{"formula": "cubic Laves phase NbCr2", "xc": "PET-OMAD-S (machine-learned potential)", "remark": "without LO-TO splitting", "highest zone-center phonon [cm-1]": 356}